Simulation summary

GeSc4Se7 (P-3m1), uniaxial strain ε = +1.5% along [11-20] | rev-vdW-DF2 | volume: 24.0 Å³/atom